- Zn4Al(0001) (space group No. 166), film thickness 10.9 Å: r²SCAN surface energy per unit area 0.67 J m-2
- SrSc4Ni5(110) (space group No. 123), film thickness 4.5 Å: r²SCAN surface energy per unit area 1.09 J m-2
- NiAgSe3 (space group C2/m), (010) surface, 11.6 Å film: BEEF-vdW (remark: doubtful: it includes the strain energy of another functional's geometry) surface energy per unit area 0.69 J m-2
- Pd6Cu2Ge(100) (space group No. 12), film thickness 8.0 Å: PET-OMat-S (machine-learned potential) surface energy per unit area 1.44 J m-2
- MgHfIr2 (space group P4/mmm), (110) surface, 6.8 Å film: GGA-PBEsol surface energy per unit area 2.18 J m-2
- Co6Ga5Al (space group Cmmm), (010) surface, 18.1 Å film: GGA-PBEsol surface energy per unit area 1.73 J m-2
- BaMgGaSn2(100) (space group No. 119), film thickness 7.0 Å: PET-OMAD-S (machine-learned potential) surface energy per unit area 0.57 J m-2
- Hg3STe2(100) (space group No. 36), film thickness 20.0 Å: PET-OMat-S+D3(BJ) (machine-learned potential) surface energy per unit area 0.25 J m-2
- RuIrPd(11-20) (space group No. 156), film thickness 4.1 Å: PET-OMAD-S (machine-learned potential) surface energy per unit area 2.74 J m-2
- Y7Pd2Se2(010) (space group No. 44), film thickness 22.7 Å: GGA-PBEsol surface energy per unit area 1.48 J m-2
- CrPd3Au(001) (space group No. 15), film thickness 6.8 Å: HSE (remark: not the ground state; doubtful: it includes the strain energy of another functional's geometry) surface energy per unit area 1.15 J m-2
- Co2Pt2Ni3(100) (space group No. 12), film thickness 4.0 Å: BEEF-vdW (remark: doubtful: it includes the strain energy of another functional's geometry) surface energy per unit area 2.17 J m-2